{"compound": "thermal ALD of Rh on Rh(111) from Rh(EtCp)(CO)2, then CH3CH(CH3)OH", "system": "doses: 10 Pa for 2 s then 100 Pa for 10 s, with 5 s purges", "method": "a mean-field microkinetic model on optB88-vdW//rev-vdW-DF2 (worse than guessing on published processes)", "remark": "this model missed its lab check; the model has no sink for the precursor's carbon, so any that stays limits growth; self-limited growth, with solid C favoured; not yet steady", "net Rh growth per cycle at 300 °C [atoms/nm²]": 0.19}